First-principles data

At the r²SCAN with HSE06 band edges level, an O interstitial in forsterite (magnesium orthosilicate) (remark: further charges may be stable) shows a donor level (1+/0) above E_v of 1.06 eV, a donor level (1+/0) below E_c of 5.63 eV, a transition level (0/2-) above E_v of 3.76 eV and a transition level (0/2-) below E_c of 2.94 eV.
According to HSE, the Ba2SrWO6 (101) surface in No. 87 (outermost layer half a plane of Sr, subsurface O, from the bulk band edges) has an electron affinity of -0.47 eV.
According to r²SCAN+rVV10, the Bi2Se (0001) surface in No. 164 (outermost layer Se, subsurface Bi and, on the other side, outermost layer Bi, subsurface Bi and Bi) has an averaged surface energy E_surf of 0.23 J m⁻² and an average isotropic surface stress (positive = tensile) of 0.6 N/m.
At the r²SCAN level, Ba3Fe2PtO9 in P63mc shows a distance between the nearest iron and oxygen atoms of 1.81 Å, a distance between the nearest platinum and oxygen atoms of 1.99 Å and a distance between the nearest barium and oxygen atoms of 2.84 Å.
According to HSE, the CuAuSeS3 (001) surface in No. 11 (outermost layer S, subsurface Cu, from the bulk band edges) has an IP of 5.69 eV.
According to r²SCAN with HSE06 band edges, an Al-on-S antisite defect in BaAl4S7 in No. 31 (site multiplicity 4, Wyckoff letter b, coordinates 0.25, 0.17, 0.03) (remark: further charges may be stable) has a number of unpaired electrons in the +3 charge state of 0.00, a number of unpaired electrons in the +1 charge state of 0.00, a number of unpaired electrons in the 0 charge state of 1, a number of unpaired electrons in the -1 charge state of 0.00, a number of unpaired electrons in the -2 charge state of 1 and a number of unpaired electrons in the -3 charge state of 0.00.
At the r²SCAN level, the (001) surface of Eu2W3O12 in C2/c (ending in O over WO, from the bulk band edges) shows an electron affinity of 6.98 eV.
According to r²SCAN, the TiTa2O6 (001) surface in No. 136 (outermost layer half a plane of TiO2, subsurface TaO2) has a directionally averaged tensile surface stress of 2.2 N/m.